Computed values

| Formula | Space group | Case | Functional | E(compound) − E(competing-phase mixture) in PBEsol [meV per atom] |
|---|---|---|---|---|
| NdMo6Te8 | R-3 | compare: mixture | PBEsol against the same mixture | 40 |